Computed values

According to r2SCAN+SOC, holes in Zn₂CdMgO₄ in I4̄2m, #121 has a thermoelectric power at 600 K and a carrier density of 1e+18 cm⁻³ of 752 μV K⁻¹, a thermoelectric power at 600 K and a carrier density of 1e+19 cm⁻³ of 554 μV K⁻¹, a thermoelectric power at 600 K and a carrier density of 1e+20 cm⁻³ of 361 μV K⁻¹ and a thermoelectric power at 600 K and a carrier density of 1e+21 cm⁻³ of 192 μV K⁻¹.
According to HSE06+SOC, holes in fibrous red phosphorus has a thermoelectric power at 900 K and a carrier density of 1e+18 cm⁻³ of 715 μV K⁻¹, a thermoelectric power at 900 K and a carrier density of 1e+19 cm⁻³ of 517 μV K⁻¹, a thermoelectric power at 900 K and a carrier density of 1e+20 cm⁻³ of 321 μV K⁻¹ and a thermoelectric power at 900 K and a carrier density of 1e+21 cm⁻³ of 137 μV K⁻¹.
According to r²SCAN, the Zr 3d core level of ZrP2S6 in P42/m (reference: zirconium, in space group 194) has a core-level binding energy referenced to the VBM of 180.51 eV, a ΔBE of 1.71 eV, a core-level shift in the initial-state approximation of 0.79 eV and a BE shift due to core-hole screening of 0.91 eV.
According to HSE06+SOC, n-type carriers in weberite-type TaLa₃O₇ in Cmcm, #63 has a thermoelectric power at 900 K and a carrier density of 1e+18 cm⁻³ of -732 μV K⁻¹, a thermoelectric power at 900 K and a carrier density of 1e+19 cm⁻³ of -534 μV K⁻¹, a thermoelectric power at 900 K and a carrier density of 1e+20 cm⁻³ of -336 μV K⁻¹ and a thermoelectric power at 900 K and a carrier density of 1e+21 cm⁻³ of -144 μV K⁻¹.
According to HSE06+SOC, electrons in Be(OH)2 in P212121 has a thermoelectric power at 900 K and a carrier density of 1e+18 cm⁻³ of -557 μV K⁻¹, a thermoelectric power at 900 K and a carrier density of 1e+19 cm⁻³ of -360 μV K⁻¹ and a thermoelectric power at 900 K and a carrier density of 1e+20 cm⁻³ of -174 μV K⁻¹.
According to r²SCAN, AlB2-type hafnium diboride has a root-mean-square displacement of hafnium along the c axis at 298 K of 0.043 Å, a u_rms,⊥c(Hf, 298 K) of 0.041 Å, a root-mean-square displacement of boron along the c axis at 298 K of 0.061 Å and a u_rms,⊥c(B, 298 K) of 0.055 Å.
At the HSE06+SOC level, n-type carriers in Cu₃Y₃Sb₄ in I4̄3d, #220 shows a thermoelectric power at 900 K and a carrier density of 1e+18 cm⁻³ of -166 μV K⁻¹, a thermoelectric power at 900 K and a carrier density of 1e+19 cm⁻³ of -280 μV K⁻¹, a thermoelectric power at 900 K and a carrier density of 1e+20 cm⁻³ of -163 μV K⁻¹ and a thermoelectric power at 900 K and a carrier density of 1e+21 cm⁻³ of -76 μV K⁻¹.
According to r²SCAN, zinc aluminate spinel in Fd3̄m, #227 has a conduction band edge slope dE_c/dT at 300 K with fixed lattice parameters of -0.19 meV/K, a zero-point renormalization of the conduction band minimum at fixed lattice parameters of -197 meV and a fixed-lattice ΔE_CBM(300 K) of -222 meV.
At the HSE06+SOC level, In2GeS in I-42d shows a Seebeck coefficient at zero doping and T = 600 K of -455 μV K⁻¹ and a Seebeck coefficient at zero doping and T = 900 K of -286 μV K⁻¹.
At the r²SCAN level, TiYSbO₆ in P312, #149 shows a vibrational free energy at 50 K of 70 meV atom⁻¹, a vibrational free energy at 100 K of 69 meV atom⁻¹, a vibrational free energy at 200 K of 61 meV atom⁻¹, a vibrational free energy at 298 K of 46 meV atom⁻¹, a vibrational free energy at 600 K of -34 meV atom⁻¹ and a vibrational free energy at 1000 K of -196 meV atom⁻¹.
According to r²SCAN, MoSmO₄Cl in C2/m, #12 (300 K) has a lattice contribution to the thermal conductivity along a within one grain of size 100 nm of 1.6 W/(m·K), a phonon thermal conductivity in the b direction inside one 100 nm grain of 1.5 W/(m·K) and a c-axis lattice thermal conductivity of a single 100 nm grain of 1.7 W/(m·K).
According to r²SCAN, Ir₂Y₅O₁₂ in C2/m, #12 (remark: may be too low, without LO-TO splitting) has a highest phonon frequency ω_max of 717 1/cm.